First-principles data

r2SCAN+D3(BJ) predicts that C6H6N2O2Te (P-1) (+1% biaxial strain in the (001) plane) has a length of lattice vector a of 4.942 Å, a cell length b of 6.232 Å, a length of lattice vector c of 12.96 Å, a theoretical density of 2.254 g/cm^3, an average nearest-neighbor distance of 1.184 Å and a shortest O–X distance (X in the first shell) of 0.991 Å.

PBEsol predicts that Al3AgNi2 (P3m1) has an elastic modulus C33 of 267.4 GPa, an elastic modulus C44 of 47.53 GPa, a VRH Poisson's ratio of 0.335, an isotropic aggregate V_P of 5.574 km s⁻¹, a transverse wave speed c_T in a polycrystalline solid of 2.775 km s⁻¹ and a Debye temperature from elastic constants of 387.3 K.

r2SCAN predicts that RuPd3Ir2Si3 (Amm2) (on the lattice of RuPd3Ni2Si3) has an electronic DOS in a window of about ±0.2 eV centered on the Fermi energy of 0.474 states/eV per atom, a modulus of rigidity (Hill average) of 89.41 GPa, a Young's modulus (Voigt–Reuss–Hill average) of 245.9 GPa, a VRH Poisson's ratio of 0.375, an isotropic aggregate V_P of 5.955 km s⁻¹ and a transverse wave speed c_T in a polycrystalline solid of 2.660 km s⁻¹.

LDA predicts that CsKOsO4 (I-4) has a calculated band gap E_g of 1.27 eV.

vdW-DF-cx gives Zr3TaC2N2 (R-3m) (remark: doubtful: it includes the strain energy of another functional's geometry) a formation energy per atom of -1.46 eV atom⁻¹.

r2SCAN gives TiHfGe2O8 (I-4) (+1.6% biaxial strain in the (001) plane) a length of lattice vector a of 4.855 Å, a length of lattice vector c of 10.24 Å, a theoretical density of 6.877 g/cm^3, an average nearest-neighbor distance of 1.839 Å, a shortest Hf–X distance (X in the first shell) of 2.116 Å and a maximum distance from Hf to its first-shell neighbors of 2.242 Å.

MACE-MPA-0 (machine-learned potential) gives Ag2Cu7 (Immm) a bulk modulus B of 112 GPa.

LDA gives Zn2Rh4HfLi (P4/mmm) (remark: doubtful: it includes the strain energy of another functional's geometry) a formation energy per atom of -0.54 eV atom⁻¹.

r2SCAN0 gives rock-salt BaO a calculated band gap E_g of 4.21 eV. In experiments on it, the band gap is 4.0 eV (rocksalt).

r2SCAN+rVV10 gives PtVHfS6 (Cm) a maximum spin magnetic moment on a single atom of 1.189 μB.

rSCAN gives Al3Ga2InP6 (P3m1) a calculated direct band gap of 1.579 eV.

r2SCAN+D3(BJ) predicts that Sn2S3Se (P-1) has a formation energy per atom of -0.54 eV atom⁻¹.